Calculations on the formation of adsorbed nitrogen and oxygen atoms from adsorbed NO on silicon-terminated hexagonal MoSi2(10-11) with harmonic transition-state theory on RPBE//rev-vdW-DF2 yield a base-10 logarithm of the forward reaction rate constant in s⁻¹ at 200 °C of 12.3, a base-10 logarithm of the forward reaction rate constant in s⁻¹ at 300 °C of 12.4, a base-10 logarithm of the forward reaction rate constant in s⁻¹ at 400 °C of 12.5 and a log10 of the reverse rate constant in s⁻¹ at 300 °C, per site at unit coverages of -9.6.

Calculations on the reaction CCHCHCHCCC* → CCHCHCHC* + C2* on Al/Ni-terminated NiAl(110) with harmonic transition-state theory on RPBE//rev-vdW-DF2 yield a base-10 logarithm of the forward reaction rate constant in s⁻¹ at 200 °C of 1.4, a base-10 logarithm of the forward reaction rate constant in s⁻¹ at 300 °C of 3.5, a base-10 logarithm of the forward reaction rate constant in s⁻¹ at 400 °C of 4.9 and a log10 of the reverse rate constant in s⁻¹ at 300 °C, per site at unit coverages of 2.4.